orthorhombic CoNiAgCu (space group Pmm2), uniaxially strained by +0.5% along [001] by r2SCAN → σ_uniaxial (tensile > 0) 0.800 GPa
delafossite CuAlO₂ (space group R-3m), uniaxially strained by +3% along [1-100], zero transverse strain by HSE06 (remark: doubtful: the result may have an error that comes from the set-up or the analysis) → σ_uniaxial (tensile > 0) 7.910 GPa
tetragonal Au₂Ag₂Ga (space group P4/mbm), uniaxially strained by -3% along [110] by r2SCAN (remark: doubtful: two programs disagree under PBEsol) → σ_uniaxial (tensile > 0) -2.406 GPa
orthorhombic In₇AlSb₈ (space group Pmm2), uniaxially strained by -1.5% along [001] by PBEsol → σ_uniaxial (tensile > 0) -1.313 GPa
cubic C₄H₆AuF₆N₂P (space group Pa-3), uniaxially strained by -2% along [110] by rVV10 → σ_uniaxial (tensile > 0) -0.334 GPa
tetragonal HfO₂, uniaxially strained by +1.6% along [110], zero transverse strain by PBEsol → σ_uniaxial (tensile > 0) 7.896 GPa
tetragonal YbNi₂Ge₂ (space group I4/mmm), uniaxially strained by +3% along [001] by PBEsol → σ_uniaxial (tensile > 0) 2.757 GPa
orthorhombic KNbS₃ (space group Amm2), uniaxially strained by -3.6% along [001] by PBEsol → σ_uniaxial (tensile > 0) -1.228 GPa
Mn2C (space group Pnnm), +1.6% uniaxial strain along [010], other dimensions held by SCAN (remark: doubtful) → σ_uniaxial (tensile > 0) 4.236 GPa